First-principles data

CdSn4Te5 (I4/mmm) was studied in v2-sregTM, where its electronic density of states near the Fermi level (within about 0.2 eV) equals 0.098 states/eV per atom. Fe2Si (P-3m1) was studied in MS1 (remark: doubtful), where its electronic density of states near the Fermi level (within about 0.2 eV) equals 0.254 states/eV per atom, its near-EF spin polarization equals 96.95 % and its largest on-site spin moment equals 2.668 μB.